Computed values

IrSi3As3 (Cm); r²SCAN+rVV10; net spin moment 0.00 μB/atom
NaSr2IO6 (P21/c); HSE06; theoretical E_gap 4.74 eV